DFT results

triclinic Ca3Al3N5 [P-1, No. 2]
functional: r²SCAN
static permittivity: 16.2

monoclinic TlTaO4 [P2/c, No. 13]
functional: r²SCANh
static permittivity: 20.8

monoclinic LiNb3O8 [P21/c, No. 14]
functional: HSE06
static permittivity: 35.0
measured: static permittivity 34

orthorhombic MgMo2O5 [Cmcm, No. 63]
functional: r²SCAN+U, with HSE06's ε∞
static permittivity: 12.5

Cs2Mg3Te4 [Ibam]
functional: r²SCANh
static permittivity: 8.3

matsubaraite (Sr4Ti5Si4O22) [C2/m, No. 12]
functional: r²SCANh
static permittivity: 19.7

monoclinic Li2MnSnO4 [Pc, No. 7]
functional: r²SCAN, with HSE06's ε∞
static permittivity: 7.4

monoclinic SrAl4O7 [C2/c, No. 15]
functional: r²SCAN
static permittivity: 7.2